Simulation summary

1. CsRbZnSe (space group F-43m, cubic): PBEsol hole effective mass (harmonic mean over directions) 0.894 mₑ, modulus of rigidity (Hill average) 8.15 GPa, VRH-averaged elastic modulus E 20.94 GPa, second-order elastic constant C11 22.16 GPa, second-order elastic constant C12 13.22 GPa
2. Li2Nb2Se3O (space group P3m1, trigonal): r2SCAN (remark: without LO-TO splitting) highest phonon wavenumber at q = 0 (without LO–TO splitting) 485 cm^-1